First-principles data

wurtzite AlN in P63mc, Mo on Al's site, charge +2, spin 1/2, about Cs symmetry, nucleus: Al with 4 N at 1.86 to 1.94 Å, 3.21 Å from the atom with the most spin, mean of 2 alike
functional: PBEsol on HSE06 geometries
remark: the isotropic part lacks core polarization
isotropic hyperfine parameter a for ²⁷Al: 21.7 MHz
axial part b of the aluminum-27 hyperfine interaction (A∥ = A_iso + 2b): 2.07 MHz

α-alumina, carbon-carbon pair (C_Al–C_Al), charge +3, spin 1/2, about C1 symmetry, nucleus: Al with 6 O at 1.81 to 2.19 Å, 1.9 Å from the atom with the most spin
functional: r2SCAN on HSE06 geometries
remark: the isotropic part lacks core polarization
isotropic hyperfine parameter a for ²⁷Al: -17.4 MHz
axial part b of the aluminum-27 hyperfine interaction (A∥ = A_iso + 2b): 0.91 MHz